Compound  Theory  Remark  per-path rate constant for hopping along the foot of the step at 25 °C [s⁻¹]  per-path rate constant for hopping along the foot of the step at 100 °C [s⁻¹]  per-path rate constant for hopping along the foot of the step at 250 °C [s⁻¹]  per-path rate constant for hopping along the foot of the step at 400 °C [s⁻¹]
single Cu adatom at an Ru-substituted B-type step of Cu(111), with every second edge atom replaced by Ru  transition-state theory on r²SCAN+rVV10 with PBEsol's prefactor  this method missed its lab check on barriers; the added element's arrangement is assumed  78000  2.5e+06  1.3e+08  1.2e+09